Computed values

Compound; Symmetry; Functional; Remark; Formation energy per atom [eV atom⁻¹]
Sr₂Ir₂GaSn; P4mm, #99; MS2; doubtful: it includes the strain energy of another functional's geometry; -0.5
Mg₃Y₄Al; P4/mmm, #123; MACE-MPA-0 (machine-learned potential); -; -0.2
Al₅N₂Sb₃; Imm2, #44; HSE06 hybrid DFT; -; -0.4
Ag₄PbSiS₆; Cm, #8; HSE06 hybrid DFT; -; -0.3
Zr₂N₂O; C2/m, #12; RPA@r2SCAN; -; -2.2
CaScCu2Ge2; P-3m1; SevenNet-0 (machine-learned potential); -; -0.6
Ta₃W₂N₅; P6̄m2, #187; OFR2; doubtful: it includes the strain energy of another functional's geometry; -0.9
ordered Sc₀.₈₇₅Al₀.₁₂₅N; Cmmm, #65; PET-OMat-S (machine-learned potential); -; -1.8
Ta₅TiCN₅; P3m1, #156; DFT (PBEsol); -; -1.2
Ti₂MoAl; Fm3̄m, #225; RPA@r2SCAN; -; -0.3
Pb3Hg2SSe4; R3m; r2SCAN meta-GGA; -; -0.4
PdCuSi₂; P4/mmm, #123; RPA@r2SCAN; -; 0.1
Bi₃SbSe₂Te₄; Pm, #6; PBEsol+D3(BJ); -; -0.3
Mo₂Ru; Cmme, #67; HSE06 hybrid DFT; -; 0.2
WPtAu; I4mm; r2SCAN+rVV10; -; 0.0
WMo₂S₅Te; Cm, #8; SCAN+rVV10; -; -0.8
TiIr₂Cu; I4/mmm, #139; TM; doubtful: it includes the strain energy of another functional's geometry; -0.4
Hf2SiPTe2; P-4m2; SCAN; doubtful: it includes the strain energy of another functional's geometry; -0.8
Mo₃Ta₂NbC₆; P3̄m1, #164; DFT (PBEsol); -; -0.3
W₂ZnS₄; Fd3̄m, #227; r2SCAN meta-GGA; -; -0.4
ZrGa₂Si; P4/mmm, #123; r2SCAN meta-GGA; doubtful: it relaxed to a cell whose proportions differ from the given one's by over 8%; -0.3
InSbS₃; Cmc2₁, #36; optB86b-vdW; -; -0.5
Ag2Te2S; C2/m; DFT (PBEsol); -; 0.0
ReAlPb; I4mm; DFT-LDA; -; 0.4